{"compound": "CsGeSbCl6", "space_group": "P312, trigonal", "method": "DFT-r2SCAN", "ρ_calc [g/cc]": 2.780, "average nearest-neighbor distance [Å]": 2.760, "a [Å]": 6.908, "unit-cell parameter c [Å]": 7.805, "avg. NN distance at the Cl site (2 neighbors) [Å]": 2.673}
{"compound": "Rb5AuO2Se", "space_group": "P4/mmm, tetragonal", "method": "DFT-r2SCAN", "ρ_calc [g/cc]": 4.174, "average nearest-neighbor distance [Å]": 2.623, "a [Å]": 5.576, "unit-cell parameter c [Å]": 9.409, "avg. NN distance at the Rb site (2 neighbors) [Å]": 2.784}
{"compound": "MnPt4Li3", "space_group": "Pmmm", "method": "DFT-r2SCAN", "ρ_calc [g/cc]": 12.86, "average nearest-neighbor distance [Å]": 2.636, "a [Å]": 3.655, "cell parameter along the b axis [Å]": 3.915, "unit-cell parameter c [Å]": 7.727, "avg. NN distance at the Li site (12 neighbors) [Å]": 2.688}
{"compound": "FeCdSi5", "space_group": "Ama2, orthorhombic", "method": "DFT-r2SCAN", "ρ_calc [g/cc]": 4.698, "average nearest-neighbor distance [Å]": 2.371, "a [Å]": 7.125, "cell parameter along the b axis [Å]": 7.503, "unit-cell parameter c [Å]": 8.163, "avg. NN distance at the Si site (11 neighbors) [Å]": 2.799}
{"compound": "PbSiP2", "space_group": "I-42d, tetragonal", "method": "DFT-r2SCAN", "ρ_calc [g/cc]": 5.449, "average nearest-neighbor distance [Å]": 2.426, "a [Å]": 6.690, "unit-cell parameter c [Å]": 8.095, "avg. NN distance at the Pb site (4 neighbors) [Å]": 2.977}
{"compound": "Nb2CrRu", "space_group": "Fm-3m, cubic", "method": "DFT-r2SCAN", "ρ_calc [g/cc]": 9.232, "average nearest-neighbor distance [Å]": 2.705, "a [Å]": 6.247, "avg. NN distance at the Nb site (8 neighbors) [Å]": 2.705}
{"compound": "Ta4SiC2P", "space_group": "P-6m2, hexagonal", "method": "DFT-r2SCAN", "ρ_calc [g/cc]": 12.27, "average nearest-neighbor distance [Å]": 2.312, "a [Å]": 3.275, "unit-cell parameter c [Å]": 11.75, "avg. NN distance at the Ta site (3 neighbors) [Å]": 2.220}
{"compound": "Sn2TiSe3Te3", "space_group": "P3m1, trigonal", "method": "r2SCAN+rVV10", "ρ_calc [g/cc]": 5.981, "average nearest-neighbor distance [Å]": 2.768, "a [Å]": 3.866, "unit-cell parameter c [Å]": 19.41, "avg. NN distance at the Sn site (6 neighbors) [Å]": 2.773}
{"compound": "La2N3", "space_group": "P-3m1, trigonal", "method": "DFT-PBEsol", "ρ_calc [g/cc]": 6.404, "average nearest-neighbor distance [Å]": 2.464, "a [Å]": 3.963, "unit-cell parameter c [Å]": 6.096, "avg. NN distance at the La site (7 neighbors) [Å]": 2.541}
{"compound": "PuPt", "space_group": "R-3m", "method": "DFT-PBEsol", "remark": "not the ground state", "ρ_calc [g/cc]": 20.50, "average nearest-neighbor distance [Å]": 2.827, "a [Å]": 2.827, "unit-cell parameter c [Å]": 15.42, "minimum pair distance r_min around Pt sites [Å]": 2.827}
{"compound": "Nb6CuP2", "space_group": "P-62m, hexagonal", "method": "DFT-PBEsol", "ρ_calc [g/cc]": 8.055, "average nearest-neighbor distance [Å]": 2.569, "a [Å]": 6.818, "unit-cell parameter c [Å]": 3.497, "average distance from the Nb site to its first coordination shell [Å]": 2.845}
{"compound": "Fe3Pb", "space_group": "P4mm", "method": "DFT-r2SCAN", "remark": "not the ground state", "ρ_calc [g/cc]": 10.29, "average nearest-neighbor distance [Å]": 2.678, "a [Å]": 3.848, "unit-cell parameter c [Å]": 4.085, "avg. NN distance at the Fe site (12 neighbors) [Å]": 2.780}